DFT results

[LAK on r2SCAN geometries] non-crystalline InGaZnO4, Ga atom (bonded to 5 O; 2.34 Å from the defect) at an O vacancy holding two H (charge +2; as one H on metal and a hydroxyl; the missing O was bonded to 2 In, 1 Ga and 1 Zn; nearest metals In at 2.0 Å, Zn at 2.1 Å, Ga at 2.3 Å, In at 2.8 Å and Zn at 3.2 Å) (remark: such values missed their lab check; a learned potential made the glass): quadrupole coupling C_Q of ⁷¹Ga = -12.3 MHz